First-principles data

Formula  Symmetry  Theory  Remark  Enthalpy of mixing ΔH_mix from the Pm-3m end members ScAl and CoAl [meV per atom]
intermetallic ScCoAl2  #123  DFT (r2SCAN)  doubtful: the cell and its end members may not have kept one structure  232.0
Sc3CoAl4  Im-3m  DFT-PBEsol  doubtful: the cell and its end members may not have kept one structure  252.0